Zn₃Al₂SnO₈ (No. 8), neutral H interstitial, 28-atom cell; r2SCAN; greatest distance moved by any host atom 0.432 angstrom
NaLiNb₂O₆ (No. 146), neutral H interstitial, 40-atom cell; PBE; greatest distance moved by any host atom 0.453 angstrom